| crystal | symmetry | case | method | remark | result |
|---|---|---|---|---|---|
| NaCl-type rubidium bromide | - | O-for-Br substitution, 1 in 16 | r2SCAN | - | unit-cell parameter a 6.874 angstrom; doped-site bond distance d_avg, averaged over the 6 nearest neighbours 3.203 angstrom; change in average atomic volume -2.311 % |
| ordered CuSn0.75Si0.25P2 | C2 | - | PET-MAD-S 1.6 (machine-learned potential) | - | ΔH_f -0.05 eV per atom |
| Co3Si | I4/mcm | (101) surface, 6.0 Å film | PBEsol | - | magnetic moment 0.85 μB per atom |
| Ta2WMoN4 | P3m1 | neutral Ta vacancy (site 2 of 2), 32-atom cell, from the pure elements | r²SCAN+rVV10 | doubtful: it includes the strain energy of another functional's geometry | energy of formation 0.98 eV |